First-principles data

Task: estimate the PBEsol result for vacancy-compensated Gd-doped HfO2 (monoclinic, P21/c) with 6.25% Gd on cation sites and 1.56% vacancies on O sites (clamped to the polar phase's (001) plane at -3% biaxial strain, in its own lowest orientation, one quasi-random Hf30Gd2O63 cell) (remark: not checked against measurements).
Answer: mean static relative permittivity at constant strain 17.1, static κ normal to the film at fixed strain, long axis out-of-plane, 2-fold axis in-plane 15.1, mean optical dielectric constant 4.94, lowest eigenvalue of the clamped static dielectric tensor 14.7, middle eigenvalue of the static dielectric tensor at fixed strain 17.8 and greatest principal value of the static relative permittivity tensor at zero strain change 18.8

Q: What does r²SCAN+rVV10 give for indium-doped tetragonal HfO2 (space group P42/nmc) with In on 6.25% of its cation sites and compensating vacancies on 1.56% of its O sites (clamped to the polar phase's (001) plane at -2% biaxial strain, in its own lowest orientation, one quasi-random Hf30In2O63 cell) (remark: this method missed its lab check; the tetragonal cell is distorted, and is tetragonal only on average)?
A: The mean static relative permittivity at constant strain is 26.3, the static permittivity normal to the film at fixed strain, with its fourfold axis in the film's plane is 30.1, the lowest eigenvalue of the clamped static dielectric tensor is 19.6, the middle eigenvalue of the static dielectric tensor at fixed strain is 29.1 and the greatest principal value of the static relative permittivity tensor at zero strain change is 30.2.

Task: estimate the r2SCAN result for polar orthorhombic (Pca21) HfO2 with La on 6.25% of the cation sites and compensating vacancies on 1.56% of the O sites ((001) film at -2% biaxial strain, one quasi-random Hf30La2O63 cell) (remark: not checked against measurements).
Answer: mean static relative permittivity at constant strain 21.3, through-thickness static dielectric constant at fixed strain 23.4, mean optical dielectric constant 4.71, clamped static relative permittivity along a (long axis) 18.9, static relative permittivity εr along the b axis at constant strain 21.7 and static dielectric constant along the polar c axis at fixed strain 23.4

Task: estimate the PBEsol result for ZrO2 (Pca2₁) ((011) film at -1% biaxial strain) (remark: not checked against measurements).
Answer: mean static relative permittivity at constant strain 25.6, through-thickness static dielectric constant at fixed strain 27.6, mean optical dielectric constant 5.53, clamped static relative permittivity along a (long axis) 21.9, static relative permittivity εr along the b axis at constant strain 28.2 and static dielectric constant along the polar c axis at fixed strain 26.7

Task: estimate the r²SCAN+rVV10 result for Ti-doped monoclinic ZrO2 (P21/c) with 18.8% of cation sites substituted (stress-free, one quasi-random Zr26Ti6O64 cell).
Answer: mean static relative permittivity at constant strain 22.8, lowest eigenvalue of the clamped static dielectric tensor 17.4, middle eigenvalue of the static dielectric tensor at fixed strain 23.6 and greatest principal value of the static relative permittivity tensor at zero strain change 27.4

Q: What does LDA give for antimony-doped tetragonal Hf0.5Zr0.5O2 (space group P42/nmc) with Sb on 12.5% of its cation sites and compensating vacancies on 3.12% of its O sites (stress-free, one quasi-random Hf14Zr14Sb4O62 cell) (remark: the same calculation in r2SCAN+rVV10 missed its lab check; the tetragonal cell is distorted, and is tetragonal only on average)?
A: The mean static relative permittivity at constant strain is 40.0, the lowest eigenvalue of the clamped static dielectric tensor is 26.9, the middle eigenvalue of the static dielectric tensor at fixed strain is 36.2 and the greatest principal value of the static relative permittivity tensor at zero strain change is 56.8.

Task: estimate the r²SCAN+rVV10 result for polar o-HfO2 with 12.5% of the cations replaced by Ce ((001) film at 0% biaxial strain, one quasi-random Hf28Ce4O64 cell) (remark: not checked against measurements).
Answer: mean static relative permittivity at constant strain 23.5, through-thickness static dielectric constant at fixed strain 24.9, mean optical dielectric constant 5.03, clamped static relative permittivity along a (long axis) 20.8, static relative permittivity εr along the b axis at constant strain 24.9 and static dielectric constant along the polar c axis at fixed strain 24.9

Q: What does r²SCAN+rVV10 give for the polar Pca2₁ phase of HfO2 with 3.12 cat.% Nb and N on 1.56% of anion sites (stress-free, one quasi-random Hf31NbO63N cell)?
A: The mean static relative permittivity at constant strain is 21.6, the clamped static relative permittivity along a (long axis) is 19.0, the static relative permittivity εr along the b axis at constant strain is 23.4 and the static dielectric constant along the polar c axis at fixed strain is 22.3.

Q: What does PBEsol give for P21/c monoclinic Hf0.5Zr0.5O2 with 3.12% Y and 3.12% Gd cation-site substitution and 1.56% compensating O-site vacancies (stress-free, one quasi-random Hf15Zr15YGdO63 cell)?
A: The mean static relative permittivity at constant strain is 19.1, the lowest eigenvalue of the clamped static dielectric tensor is 16.2, the middle eigenvalue of the static dielectric tensor at fixed strain is 19.7 and the greatest principal value of the static relative permittivity tensor at zero strain change is 21.4.

Q: What does HSE06 give for tetragonal (P42/nmc) Hf0.5Zr0.5O2 with La on 6.25% of the cation sites, Sc on 6.25% of the cation sites and compensating vacancies on 3.12% of the O sites (stress-free, one quasi-random Hf14Zr14La2Sc2O62 cell) (remark: the same calculation in r2SCAN+rVV10 missed its lab check; the tetragonal cell is distorted, and is tetragonal only on average)?
A: The mean static relative permittivity at constant strain is 31.7, the lowest eigenvalue of the clamped static dielectric tensor is 22.3, the middle eigenvalue of the static dielectric tensor at fixed strain is 33.1 and the greatest principal value of the static relative permittivity tensor at zero strain change is 39.6.

Task: estimate the r²SCAN+rVV10 result for polar o-HfO2 with 12.5% of the cations replaced by Ti ((001) film at +2% biaxial strain, one quasi-random Hf28Ti4O64 cell) (remark: not checked against measurements).
Answer: mean static relative permittivity at constant strain 31.2, through-thickness static dielectric constant at fixed strain 33.7, mean optical dielectric constant 4.94, clamped static relative permittivity along a (long axis) 22.8, static relative permittivity εr along the b axis at constant strain 37.2 and static dielectric constant along the polar c axis at fixed strain 33.7

Q: What does HSE06 give for P42/nmc ZrO2 containing 12.5 cation% Gd, 6.25 cation% Ce and compensating vacancies on 3.12% of O sites (stress-free, one quasi-random Zr26Gd4Ce2O62 cell) (remark: the same calculation in r2SCAN+rVV10 missed its lab check; the tetragonal cell is distorted, and is tetragonal only on average)?
A: The mean static relative permittivity at constant strain is 29.2, the lowest eigenvalue of the clamped static dielectric tensor is 24.7, the middle eigenvalue of the static dielectric tensor at fixed strain is 28.2 and the greatest principal value of the static relative permittivity tensor at zero strain change is 34.7.

Q: What does HSE06 give for P42/nmc Hf0.5Zr0.5O2 containing 6.25 cation% Al, 3.12 cation% Si and compensating vacancies on 1.56% of O sites (stress-free, one quasi-random Zr15Hf14Al2SiO63 cell) (remark: the same calculation in r2SCAN+rVV10 missed its lab check; the tetragonal cell is distorted, and is tetragonal only on average)?
A: The mean static relative permittivity at constant strain is 31.7, the lowest eigenvalue of the clamped static dielectric tensor is 19.7, the middle eigenvalue of the static dielectric tensor at fixed strain is 33.6 and the greatest principal value of the static relative permittivity tensor at zero strain change is 41.9.

Task: estimate the r2SCAN result for polar orthorhombic (Pca21) Hf0.5Zr0.5O2 with Ca on 3.12% of the cation sites and compensating vacancies on 1.56% of the O sites ((111) film at -1% biaxial strain, one quasi-random Zr16Hf15CaO63 cell) (remark: not checked against measurements).
Answer: mean static relative permittivity at constant strain 23.1, through-thickness static dielectric constant at fixed strain 24.2, mean optical dielectric constant 4.82, clamped static relative permittivity along a (long axis) 20.0, static relative permittivity εr along the b axis at constant strain 24.4 and static dielectric constant along the polar c axis at fixed strain 25.0

Q: What does r²SCAN+rVV10 give for Sn:HfO2, monoclinic P21/c, with Sn on 6.25% of cation sites and uncompensated V_O on 1.56% of O sites (stress-free, one quasi-random Hf30Sn2O63 cell) (remark: not checked against measurements)?
A: The mean static relative permittivity at constant strain is 18.5, the mean optical dielectric constant is 4.69, the lowest eigenvalue of the clamped static dielectric tensor is 14.9, the middle eigenvalue of the static dielectric tensor at fixed strain is 19.4 and the greatest principal value of the static relative permittivity tensor at zero strain change is 21.2.

Task: estimate the r²SCAN+rVV10 result for tetragonal (P42/nmc) Hf0.5Zr0.5O2 with Se on 3.12% of the anion sites (stress-free, one quasi-random Hf16Zr16O62Se2 cell) (remark: this method missed its lab check; the tetragonal cell is distorted, and is tetragonal only on average; functionals disagree widely).
Answer: mean static relative permittivity at constant strain 31.3, lowest eigenvalue of the clamped static dielectric tensor 20.0, middle eigenvalue of the static dielectric tensor at fixed strain 34.7 and greatest principal value of the static relative permittivity tensor at zero strain change 39.2

Task: estimate the PBEsol result for monoclinic (P21/c) Hf0.5Zr0.5O2 with Gd on 6.25% of the cation sites and compensating vacancies on 1.56% of the O sites (clamped to the polar phase's (001) plane at -2% biaxial strain, in its own lowest orientation, one quasi-random Hf15Zr15Gd2O63 cell) (remark: not checked against measurements).
Answer: mean static relative permittivity at constant strain 18.2, static κ normal to the film at fixed strain, long axis out-of-plane, 2-fold axis in-plane 15.9, mean optical dielectric constant 5.08, lowest eigenvalue of the clamped static dielectric tensor 15.6, middle eigenvalue of the static dielectric tensor at fixed strain 19.1 and greatest principal value of the static relative permittivity tensor at zero strain change 20.0

Task: estimate the PBEsol result for rutile TiO2 with 2 In for Ti and 1 O vacancy in 12 formula units (lowest arrangement found, stress-free, space group Pm, the ideal rutile cell's axes a ≤ b, single domain at 0 K and fixed strain) (remark: the same calculation in r2SCAN+rVV10 missed its lab check; the rutile cell can't hold a distortion that may lower it; the cell is polar, so this may be a frozen ferroelectric's response; undoped rutile TiO2 comes out much too soft).
Answer: mean static dielectric constant ε0 57.5, εs along a 49.6, b-axis static k value 49.6 and εc(0) 73.4

Q: What does PBEsol give for polar orthorhombic (space group No. 29, Pca2_1) ZrO2 containing Ta on 12.5% of cation sites and compensating cation-site vacancies on 3.12% of cation sites (stress-free, one quasi-random Zr27Ta4O64 cell)?
A: The mean static relative permittivity at constant strain is 27.7, the clamped static relative permittivity along a (long axis) is 23.6, the static relative permittivity εr along the b axis at constant strain is 30.0 and the static dielectric constant along the polar c axis at fixed strain is 29.4.

Task: estimate the r2SCAN result for P21/c monoclinic HfO2 with 3.12% Y and 3.12% Sc cation-site substitution and 1.56% compensating O-site vacancies (stress-free, one quasi-random Hf30YScO63 cell).
Answer: mean static relative permittivity at constant strain 17.4, lowest eigenvalue of the clamped static dielectric tensor 14.7, middle eigenvalue of the static dielectric tensor at fixed strain 18.1 and greatest principal value of the static relative permittivity tensor at zero strain change 19.5

Q: What does HSE06 give for polar orthorhombic (Pca21) ZrO2 with Yb on 18.8% of the cation sites and compensating vacancies on 4.69% of the O sites (stress-free, one quasi-random Zr26Yb6O61 cell) (remark: the polar phase is strongly distorted)?
A: The mean static relative permittivity at constant strain is 28.2, the clamped static relative permittivity along a (long axis) is 22.9, the static relative permittivity εr along the b axis at constant strain is 25.7 and the static dielectric constant along the polar c axis at fixed strain is 35.9.

Task: estimate the r2SCAN result for polar orthorhombic (Pca21) ZrO2 with S on 6.25% of the anion sites (stress-free, Zr32O60S4 cell).
Answer: mean static relative permittivity at constant strain 29.5, clamped static relative permittivity along a (long axis) 24.7, static relative permittivity εr along the b axis at constant strain 29.4 and static dielectric constant along the polar c axis at fixed strain 34.3

Task: estimate the r²SCAN+rVV10 result for vacancy-compensated Gd-doped ZrO2 (monoclinic, P21/c) with 12.5% Gd on cation sites and 3.12% vacancies on O sites (clamped to the polar phase's (001) plane at 0% biaxial strain, in its own lowest orientation, one quasi-random Zr28Gd4O62 cell) (remark: not checked against measurements).
Answer: mean static relative permittivity at constant strain 19.5, static κ normal to the film at fixed strain, long axis out-of-plane, 2-fold axis in-plane 16.8, mean optical dielectric constant 4.76, lowest eigenvalue of the clamped static dielectric tensor 16.6, middle eigenvalue of the static dielectric tensor at fixed strain 20.6 and greatest principal value of the static relative permittivity tensor at zero strain change 21.3

Task: estimate the PBEsol result for HfO2 in the tetragonal P42/nmc phase with 6.25% aluminum and 6.25% tantalum substitution on the cation sublattice (stress-free, one quasi-random Hf28Al2Ta2O64 cell) (remark: the same calculation in r2SCAN+rVV10 missed its lab check; the tetragonal cell is distorted, and is tetragonal only on average).
Answer: mean static relative permittivity at constant strain 24.1, lowest eigenvalue of the clamped static dielectric tensor 17.1, middle eigenvalue of the static dielectric tensor at fixed strain 26.5 and greatest principal value of the static relative permittivity tensor at zero strain change 28.6